DFT results

r2SCAN+rVV10 gives CsAgSrBr₄ (P2₁/m, no. 11) an electron effective mass along a direction 7° from [001] of 0.37 mₑ, an electron effective mass along b of 0.38 mₑ and a me* (7° from a*) of 0.41 mₑ.
r²SCAN predicts that Nb4SnSiC2 (P-6m2) has an average volume per atom of 15 Å³ per atom.
r2SCAN+U+rVV10 shifted to the HSE06 gap gives PbMnInBr5 (C2/c) a zero-frequency electronic refractive index of 2.04, an electronic part of the relative permittivity (εel) of 4.18, an optical constant n at 589 nm of 2.14, a Δn (long-wavelength limit) of 0.067, a birefringence (λ = 589 nm) of 0.080 and an Abbe number Vd of 15.
r2SCAN+rVV10 gives RbBaPTe₄ (P2₁/m, no. 11) a mean Rb Bader volume of 30.2 Å³, a mean Ba Bader volume of 29.1 Å³, a mean P Bader volume of 19.6 Å³ and a mean Te Bader volume of 47.4 Å³.
r²SCAN predicts that Ba₃Al₂F₁₂ (Pnnm, no. 58) has an E(VB) − E(VB−1) of 0.00 eV.
r2SCAN+SOC gives LaY₃(BO₃)₄ (R32, no. 155) a valence-band spin splitting of 0.00 meV, a CB spin splitting of 7 meV and a spin-splitting parameter α of the conduction band of 0.06 eV Å.
r2SCAN+rVV10 gives LiAlCr₄Te₈ (F4̄3m, no. 216) a calculated minimum direct band gap of 0.40 eV and a calculated band gap in the presence of spin-orbit coupling of 0.00 eV.
r2SCAN+rVV10 predicts that La₄BiSe₃ (I4/mmm, no. 139) has a small-sphere absorption in water over the 400–700 nm range of 15 μm²/μm³ and a small-sphere absorption in water over the 700–1350 nm range of 23 μm²/μm³.